DFT results

According to RPBE on rescaled r2SCAN geometries, a free-standing 1.07 nm diameter [0001] nanowire of TaN in P-6m2 (24 atoms per repeat, as Ta12N12) (remark: not checked against measurements) has an excess energy over the bulk crystal (0 K) of 0.597 eV/atom and an excess energy per nominal surface area (0 K) of 2.33 J/m².
According to r2SCAN on rescaled PBEsol geometries, a freestanding nanowire (growth direction [0001], diameter 0.85 nm) of Co in P6<sub>3</sub>/mmc, hexagonal (22-atom repeat unit) (remark: not checked against measurements) has an excess energy over the bulk crystal (0 K) of 0.814 eV/atom and an excess energy per nominal surface area (0 K) of 2.65 J/m².
According to RPBE on rescaled r2SCAN geometries, a freestanding nanowire (growth direction [100], diameter 1.64 nm) of TaAs in I4<sub>1</sub>md, tetragonal (42 atoms/cell, cell formula Ta<sub>21</sub>As<sub>21</sub>) (remark: not checked against measurements; partly reconstructed from the ideal cut) has an excess energy over the bulk crystal (0 K) of 0.464 eV/atom and an excess energy per nominal surface area (0 K) of 1.72 J/m².
At the r2SCAN level, an unsupported (111) film with a thickness of 1.76 nm, made of Rh in Fm-3m, cubic (thickness of 8 atomic planes) (remark: not checked against measurements; the relaxation wasn't fully converged; magnetic here, unlike the bulk, perhaps spuriously) shows an excess energy over the bulk crystal (0 K) of 0.218 eV/atom and an excess energy per nominal surface area (0 K) of 2.23 J/m².
At the RPBE on rescaled PBEsol geometries level, a free-standing 0.45 nm thick (111) film of Pt in Fm-3m (2 atomic layers) (remark: not checked against measurements) shows an excess energy over the bulk crystal (0 K) of 0.571 eV/atom and an excess energy per nominal surface area (0 K) of 1.33 J/m².
At the PBEsol on rescaled r2SCAN geometries level, a freestanding nanowire (growth direction [110], diameter 1.28 nm) of Al in Fm-3m, cubic (23-atom repeat unit) (remark: not checked against measurements) shows an excess energy over the bulk crystal (0 K) of 0.352 eV/atom and an excess energy per nominal surface area (0 K) of 1.12 J/m².
According to r2SCAN, a free-standing 0.48 nm diameter [2-1-10] nanowire of NbSi2 in P6222 (6 atoms per repeat, as Nb2Si4) (remark: not checked against measurements; partly reconstructed from the ideal cut) has an excess energy over the bulk crystal (0 K) of 1.410 eV/atom and an excess energy per nominal surface area (0 K) of 1.86 J/m².
At the PBEsol on rescaled r2SCAN geometries level, an unsupported (001) film with a thickness of 0.5 nm, made of TiSi in Pnma, orthorhombic (8 atomic layers, both surfaces Si/Ti-terminated and cleaved 1.13 Å above the next Si/Ti layer) (remark: not checked against measurements) shows an excess energy over the bulk crystal (0 K) of 0.764 eV/atom and an excess energy per nominal surface area (0 K) of 2.09 J/m².
According to PBEsol on rescaled r2SCAN geometries, a freestanding nanowire (growth direction [0001], diameter 0.79 nm) of Pd<sub>2</sub>Si in P-62m, hexagonal (12 atoms/cell, cell formula Pd<sub>8</sub>Si<sub>4</sub>) (remark: not checked against measurements) has an excess energy over the bulk crystal (0 K) of 0.939 eV/atom and an excess energy per nominal surface area (0 K) of 2.12 J/m².
At the PBEsol on rescaled r2SCAN geometries level, a freestanding nanowire (growth direction [111], diameter 1.56 nm) of RuAl in Pm-3m, cubic (74 atoms/cell, cell formula Al<sub>37</sub>Ru<sub>37</sub>) (remark: not checked against measurements) shows an excess energy over the bulk crystal (0 K) of 0.577 eV/atom and an excess energy per nominal surface area (0 K) of 2.72 J/m².
According to PBEsol on rescaled r2SCAN geometries, a freestanding nanowire (growth direction [100], diameter 0.6 nm) of TaP in I4<sub>1</sub>md, tetragonal (6 atoms/cell, cell formula Ta<sub>3</sub>P<sub>3</sub>) (remark: not checked against measurements) has an excess energy over the bulk crystal (0 K) of 1.331 eV/atom and an excess energy per nominal surface area (0 K) of 2.06 J/m².
According to r2SCAN, an unsupported (11-20) film with a thickness of 0.49 nm, made of MoP in P-6m2, hexagonal (thickness of 3 atomic planes) (remark: not checked against measurements) has an excess energy over the bulk crystal (0 K) of 0.870 eV/atom and an excess energy per nominal surface area (0 K) of 2.35 J/m².